Calculated properties

HSE06-D3(BJ)//r2SCAN+rVV10 with a ωB97M-V cluster correction gives the etch step (*O)3SiF + H2O(g) → (*O)2SiF(OH) + *OH (H2O breaking the Si-O back bond) on α-SiO<sub>2</sub> (cristobalite) (101) functionalized with 4.9 NH<sub>2</sub> groups per nm² (1.63 nm² cell) (remark: r2SCAN+rVV10 missed its lab check on barriers; the surface is metastable, as it has a lower form) an energy barrier from the adsorbed reactants to the transition state of 1.52 eV, a transition state energy E<sub>TS</sub> referenced to the free reactants of 1.03 eV and a reverse barrier height of 1.16 eV.